We ran transition-state theory on RPBE//r2SCAN+rVV10 on the reaction SiH4(g) → SiH3* + H* (dissociative adsorption) at two neighbouring top atoms (bare Si and bare Si) on otherwise H-terminated Si(111) (1.15 nm² cell) (remark: r2SCAN+rVV10 missed its lab check on barriers) and found that its log₁₀ of the rate of crossing the barrier from the gas, per free site, in s⁻¹, at p = 1 Torr and T = 400 °C is 1.4, its log₁₀ of the rate of crossing the barrier from the gas, per free site, in s⁻¹, at p = 1 Torr and T = 600 °C is 1.9, its log₁₀ of the rate of crossing the barrier from the gas, per free site, in s⁻¹, at p = 1 Torr and T = 800 °C is 2.2 and its log₁₀ of the rate of crossing the barrier from the gas, per free site, in s⁻¹, at p = 1 Torr and T = 1000 °C is 2.5.
When the etch step (*O)SiF3 + H2(g) → *OH + SiHF3(g) (H2 breaking the last Si-O back bond; once the site has reacted with 2 HF) on amorphous SiO2 with a surface OH density of 4.1 nm⁻² (at the Si that starts bonded to F at 1.56, F at 1.57, F at 1.57 and O at 1.60 Å, whose 1.60 Å bond breaks, 1.45 nm² cell) is calculated with transition-state theory on HSE06-D3(BJ)//r2SCAN+rVV10 with a CCSD(T) cluster correction (remark: r2SCAN+rVV10 missed its lab check on barriers; one patch of a glass that a learned potential made; one site of one small amorphous model; the surface is metastable, as it has a lower form), the base-10 logarithm of the reaction rate in s⁻¹ per unoccupied site, starting from the gaseous reactant at 1 Torr and 25 °C is -41.0, the base-10 logarithm of the reaction rate in s⁻¹ per unoccupied site, starting from the gaseous reactant at 1 Torr and 250 °C is -21.8 and the base-10 logarithm of the reaction rate in s⁻¹ per unoccupied site, starting from the gaseous reactant at 1 Torr and 600 °C is -11.6.
When the etch step (*Ge)2(*SiH)GeF + HF(g) → (*Ge)(*SiH)GeF2 + *GeH (HF breaking the Ge-Ge back bond) on Si0.5Ge0.5(100)-2×1 capped with one H per dimer atom (1.22 nm² cell) is calculated with transition-state theory on RPBE//r2SCAN+rVV10 (remark: r2SCAN+rVV10 missed its lab check on barriers; one random arrangement of the alloy), the log10 of the rate per vacant site in s⁻¹ for barrier crossing from the gas phase, 1 Torr and 25 °C is -20.9, the log10 of the rate per vacant site in s⁻¹ for barrier crossing from the gas phase, 1 Torr and 250 °C is -10.7, the log10 of the rate per vacant site in s⁻¹ for barrier crossing from the gas phase, 1 Torr and 600 °C is -5.1 and the log10 of the rate coefficient in s⁻¹ for crossing the activation barrier from the adsorbed state, 25 °C is -13.8.